* the gas-phase ion-pair formation e⁻ + SiMe2(OSiMe3) → SiMe2⁺ + OSiMe3⁻ + e⁻: B2GP-PLYP-D3(BJ)//ωB97X-D3(BJ) (remark: not checked against measurements) thermochemical threshold energy at 0 K 9.37 eV